Simulation summary

a-SiO<sub>2</sub> film with TiN(001) top and bottom electrodes and 1.7 × 10¹⁴ extra O atoms/cm², interface number 1 | DFT (PBEsol) (remark: one small model of the interface; the same calculation in HSE06 failed its lab check) | electron barrier from the Fermi level to the oxide's CBM: 2.19 eV
a stack of monoclinic HfO2(010) between TiN(001) electrodes, interface 2 | LAK (remark: one small model of the interface; the same calculation in HSE06 failed its lab check) | electron barrier from the Fermi level to the oxide's CBM: 0.89 eV
TaN/a-HfO<sub>2</sub>/TaN metal–insulator–metal (MIM) stack with (001) electrode faces, interface number 1 | HSE06 hybrid DFT (remark: one small model of the interface; this method failed its lab check) | electron barrier from the Fermi level to the oxide's CBM: 1.29 eV
a stack of monoclinic HfO2(010) between Pt(111) electrodes, interface 1 | LAK (remark: one small model of the interface; run without spin; the same calculation in HSE06 failed its lab check) | electron barrier from the Fermi level to the oxide's CBM: 2.38 eV